Computed values

Q: What does r²SCAN give for Co₂NiGe₂ in Pmma?
A: The bulk modulus B0 is 191 GPa.

Task: estimate the r²SCAN result for PrPd4Ag in P4/mmm.
Answer: bulk modulus B0 126 GPa

Task: estimate the r²SCAN result for La2WO6 in Pmn21.
Answer: bulk modulus B0 129 GPa

Task: estimate the r²SCAN result for Zr₂Se₃ in R3̄.
Answer: bulk modulus B0 68 GPa

Task: estimate the r²SCAN result for C14 TiCr2 in P63/mmc.
Answer: bulk modulus B0 211 GPa
In experiments on it, the bulk modulus is 159 GPa (C14).

Q: What does r2SCAN+rVV10 give for Ra₂MnS₃ in Pnma?
A: The bulk modulus B0 is 45 GPa.

Task: estimate the LDA result for PdSbSe in P213.
Answer: bulk modulus B0 109 GPa

Task: estimate the r²SCAN result for SrGaP in Pnma.
Answer: bulk modulus B0 51 GPa